DFT results

Within HSE, a Sb-on-Te substitution (Sb_Te) in Mg3CdTe4 [P-43m, cubic] (chemically ordered alloy) (remark: spin-orbit coupling matters here, and is left out; a charge may not be stable; the host's gap may be too narrow; not checked against measurements) is found to have a transition level above valence band (+3/+2) of 0.13 eV, a transition level below conduction band (+3/+2) of 2.62 eV, a transition level above valence band (+2/+1) of 0.18 eV and a transition level below conduction band (+2/+1) of 2.57 eV.

Within HSE, C on Zr's site in ZrSiO4 [I41/amd] (remark: the carriers may be the host's own; a charge may not be stable; the host's gap may be too narrow) is found to have a transition level above valence band (+4/+3) of 0.37 eV, a transition level below conduction band (+4/+3) of 6.09 eV, a transition level above valence band (+3/+2) of 0.72 eV, a transition level below conduction band (+3/+2) of 5.74 eV, a transition level above valence band (+2/0) of 1.09 eV and a transition level below conduction band (+2/0) of 5.37 eV.

Within DD-r²SCAN, a F-on-O substitution (F_O) in C-type yttrium(III) oxide (net magnetization 1 μB (q = 0), 0 μB (q = -1), metastable geometry for q = -1) (remark: the host itself traps this carrier about as well) is found to have a transition level above valence band (0/-1) of 6.38 eV and a transition level below conduction band (0/-1) of 0.44 eV.

A Mg-on-Hf substitution paired with a Ta-on-Hf substitution (Mg_Hf–Ta_Hf) in hafnium zirconate [Pc, monoclinic] (ordered alloy, ground-state structure in each charge state) was studied in HSE (remark: its two charges lie on unlike sites or axes; not checked against measurements), where its transition level above valence band (-1/-2) equals 5.00 eV, its pressure coefficient of the transition level's height above the valence band (-1/-2) equals 16 meV/GPa and its pressure coefficient of the transition level's depth below the conduction band (-1/-2) equals -6 meV/GPa.

Bi on Si's site next to C on Si's site in diamond cubic Si [Fd-3m] (in its lowest form at each charge) was studied in HSE, where its transition level above valence band (0/-1) equals 1.00 eV, its pressure coefficient of the transition level's height above the valence band (0/-1) equals -1 meV/GPa and its pressure coefficient of the transition level's depth below the conduction band (0/-1) equals -16 meV/GPa.

A C-on-O substitution paired with an O vacancy (C_O–V_O) in baddeleyite-type hafnium dioxide (O sites: CN = 4 to Hf, d_avg = 2.20 Å, and CN = 3 to Hf, d_avg = 2.08 Å, M = 0 μB (q = 0), 1 μB (q = -1)) was studied in r²SCAN (remark: this method missed its lab check), where its transition level above valence band (0/-1) equals 3.73 eV and its transition level below conduction band (0/-1) equals 0.85 eV.

A C-on-O substitution (C_O) in rutile stannic oxide (net magnetization 1 μB (q = +5), 0 μB (q = +4), metastable geometry for q = +4) was studied in HISS (remark: it has rearranged away from the named sites; one charge is never the lowest (negative U); the same atoms are lower as another defect; an unsure charge correction; this method missed its lab check), where its transition level above valence band (+5/+4) equals 2.07 eV and its transition level below conduction band (+5/+4) equals 1.98 eV.

Within r²SCAN, a C-on-Si substitution paired with a N vacancy (C_Si–V_N) in beta-trisilicon tetranitride (3-coordinate N site, mean N–Si bond length 1.74 Å, spin-only moments 1 μB (charge -2) and 0 μB (charge -3), charge -2 in a higher-lying local minimum) (remark: it has rearranged away from the named sites; the same atoms are lower as another defect; this method missed its lab check) is found to have a transition level above valence band (-2/-3) of 3.22 eV and a transition level below conduction band (-2/-3) of 1.77 eV.

Within r²SCAN with HSE06 band edges, a Co-on-Al substitution (Co_Al) in Ga3AlP4 [P-43m, cubic] (chemically ordered alloy) (remark: less sure for a partly filled d or f shell; a charge may not be stable; this method missed its lab check) is found to have a transition level above valence band (-1/-2) of 2.13 eV and a transition level below conduction band (-1/-2) of 0.15 eV.

Within HSE, a Se-on-O substitution (Se_O) in LiNbO3-type lithium metatantalate (remark: the host's gap is unsure) is found to have a transition level above valence band (+4/+2) of 2.38 eV, a transition level below conduction band (+4/+2) of 3.04 eV, a transition level above valence band (+2/0) of 2.96 eV and a transition level below conduction band (+2/0) of 2.47 eV.

A S-on-C substitution paired with a Si vacancy (S_C–V_Si) in 4H-carborundum (on a hexagonal Si lattice site and a quasi-cubic C lattice site, total spin moment 1 μB in the +1 charge state and 2 μB in the 0 charge state) was studied in r²SCAN (remark: the spin is unsure; may be a broken-symmetry spin state; this method missed its lab check), where its transition level above valence band (+1/0) equals 0.93 eV and its transition level below conduction band (+1/0) equals 1.68 eV.

Interstitial C (C_i) in monoclinic zirconium oxide (net magnetization 1 μB (q = -3), 0 μB (q = -4), metastable geometry for q = -3) was studied in r²SCAN (remark: one charge is never the lowest (negative U); the same atoms are lower as another defect; this method missed its lab check), where its transition level above valence band (-3/-4) equals 2.74 eV and its transition level below conduction band (-3/-4) equals 1.41 eV.

Within r²SCAN+rVV10 on r²SCAN geometries, amorphous Al3O3N with one added Ti atom (averaged over the lowest-energy site in each cell) (remark: not checked against measurements; a learned potential made the glass; charge or spin leaves the guest in some cells) is found to have a transition level above valence band (+2/+1) of 2.59 eV and a transition level above valence band (+1/0) of 3.05 eV.

An Ir-on-Cd substitution (Ir_Cd) in zincblende cadmium(II) telluride was studied in r²SCAN+rVV10 with HSE06 band edges (remark: spin-orbit coupling matters here, and is left out; less sure for a partly filled d or f shell), where its transition level above valence band (0/-1) equals 1.43 eV and its transition level below conduction band (0/-1) equals 0.15 eV.

A B-on-Si substitution paired with antisite N on the O sublattice (B_Si–N_O) in disilicon dinitride oxide [Cmc2_1, orthorhombic] (minimum-energy configuration at every charge state) was studied in r²SCAN (remark: not checked against measurements), where its transition level above valence band (+1/0) equals 0.03 eV, its pressure coefficient of the transition level's height above the valence band (+1/0) equals -20 meV/GPa and its pressure coefficient of the transition level's depth below the conduction band (+1/0) equals 86 meV/GPa.

Within HSE06 + a hydrogenic model with r²SCAN's band mass, a Be-on-Al substitution (Be_Al) in GaAlSb2 [P-4m2, tetragonal] (chemically ordered alloy) (remark: spin-orbit coupling matters here, and is left out; not checked against measurements) is found to have a transition level above valence band (0/-1) of 0.02 eV and a transition level below conduction band (0/-1) of 1.07 eV.